Calculated properties

- calcite-type AlBO3 (space group R-3c): hybrid DFT (HSE06) total magnetic moment per atom 0.0 μB/atom
- WPa₁₅N₁₆ (space group Im3̄m): DFT (r2SCAN) density ρ 13.64 g/cm3, formation energy with respect to competing phases 100 meV per atom, atomization energy per atom 7.24 eV/atom, total DOS at the Fermi energy 0.43 per eV per atom
- SrCu2GeS4 (space group P3221), (11-20) surface: r2SCAN+rVV10 (remark: may be polar) specific surface energy 0.8 J/m^2
- GaInMgO₄ (space group R3m): DFT (r2SCAN) energy gain upon hole self-trapping 1.03 eV, STH level depth 2.71 eV, energy level above the VBM of a hole self-trapped on O 2.71 eV
- GaFe₃Si₂ (space group P3̄m1), slab: large: DFT (r2SCAN) DFT-r2SCAN adsorption energy of atomic hydrogen -0.41 eV, DFT-r2SCAN adsorption energy of atomic sulfur -1.65 eV, r2SCAN adsorption energy of H relative to that of S 1.24 eV
- WSrBa₂O₆ (space group C2/m): r2SCAN+rVV10 E_f -3.1 eV/atom
- CdNaGe (011) (space group P2₁/c): DFT (r2SCAN) specific surface energy 0.5 J/m^2
- Ta2Mo2C3 (space group C2/m), dilute V solute: DFT (r2SCAN) Ta-site substitutional solution enthalpy of V -0.81 eV, enthalpy of solution of V substituting for Ta at the solubility limit 0.21 eV, ΔV per V-for-Ta substitution -2.6 Å^3
- Pt₂MnSc (space group Pmmm), neutral Mn-site vacancy (V_Mn): DFT (r2SCAN) net moment change per monovacancy (ΔM_vac) 4.84 Bohr magnetons
- ZrSc₃N₄ (space group Pm3̄m): DFT (r2SCAN) density ρ 5.09 g/cm3, formation energy with respect to competing phases -5 meV per atom, atomization energy per atom 6.78 eV/atom, total DOS at the Fermi energy 0.13 per eV per atom
- Ca2ZnP2 (space group Cmc21): DFT (r2SCAN) clamped-ion permittivity ε∞ computed with the r2SCAN functional 8.39
- Pt₂Cr (space group I4/mmm), treated as non-magnetic: DFT (r2SCAN) E_f -0.1 eV/atom